Simulation summary

Zn2CdTe3(100) surface (No. 119), 4.4 Å slab; HSE06@PBE; calculated Eg^dir 2.861 eV
1T-SnSSe, two-dimensional structure, N = 2 layers; r²SCAN+D3(BJ) (remark: doubtful); ionization energy 6.7 eV
tetragonal HfO2, Ta replacing Hf (Ta_Hf), 1 out of 8; DFT (PBE); calculated widest band gap in the vicinity of the Fermi level 3.852 eV; calculated gap between the highest occupied and lowest unoccupied levels 0.000 eV; vs experiment: undoped HfO2 (monoclinic, P21/c): band gap 6.0 eV (approximate)
Al3Ga4N4P3 (No. 8); DFT (PBEsol); formation enthalpy -0.6 eV/atom